Computed values

We ran r2SCAN on r2SCAN+rVV10 geometries on a surface Al atom (bonded to 3 O, and to I of the adsorbate; 0.3 Å above the adsorbate-free surface's top heavy atom) beside intact adsorbed SiH2I2 on clean α-Al2O3(0001) slab (coverage 0.73 per nm²) (remark: at best metastable, as a reacted form is lower) and found that its ground-state q_Bader(Al) is 2.44 e and its final-state partial charge on Al from Bader analysis, including the charge of the core hole is 2.70 e.
When the vacancy–C complex (VN–CN) in aluminium nitride (charge +2) is calculated with DFT (r2SCAN), the atoms-in-molecules (AIM) charge of one aluminum atom 1.4 Å from the defect's center is 2.23 e, the atoms-in-molecules (AIM) charge of one aluminum atom 2.1 Å from the defect's center is 2.38 e, the atoms-in-molecules (AIM) charge of one nitrogen atom 2.7 Å from the defect's center is -2.40 e, the average Bader charge of 2 Al atoms 2.7 Å from the defect center is 2.31 e, the average Bader charge of 2 Al atoms 3.0 Å from the defect center is 2.37 e and the average Bader charge of 2 N atoms 3.5 Å from the defect center is -2.39 e.